With HSE03, we obtain for ScAl2GaO6 [Cm, No. 8] (remark: doubtful: it includes the strain energy of another functional's geometry) a ΔH_mix relative to ScGa3O6 (Cm) and ScAl3O6 (Cm) of 14.68 meV per atom.